Computed values

According to DFT (r2SCAN), Siᵢ in boron nitride in F4̄3m (remark: the guest may have taken a host atom's site; may be far off, from a poor partition) has a Q_Bader(Si), q = +1 of 3.15 e and a Q_Bader(Si), q = -1 of 3.15 e.